| compound | case | method | remark | result |
|---|---|---|---|---|
| gaseous Ga(OH)(Me-amd) | name: (N,N'-dimethylacetamidinato)(hydroxo)gallium | ωB97M-V//ωB97X-D3(BJ) | not checked against measurements | adiabatic ionisation energy 5.72 eV |
| gaseous MoCl3(thf)2 | name: trichlorobis(tetrahydrofuran)molybdenum | ωB97M-V//ωB97X-D3(BJ) | not checked against measurements | adiabatic ionisation energy 6.39 eV |
| gaseous Mn(OH)(hfac) | name: (hexafluoroacetylacetonato)(hydroxo)manganese | B2GP-PLYP-D3(BJ)//ωB97X-D3(BJ) | not checked against measurements | adiabatic ionisation energy 8.83 eV; electron affinity at the fixed neutral geometry 1.37 eV; adiabatic electron affinity Eea 1.92 eV; vertical detachment energy (VDE) of the anion 2.35 eV |
| gaseous CdF2 | name: cadmium difluoride | PBE0-D3(BJ)//ωB97X-D3(BJ) | not checked against measurements; this method's vertical and adiabatic electronic energies are in an impossible order, so at least one is poor | adiabatic ionisation energy 12.79 eV |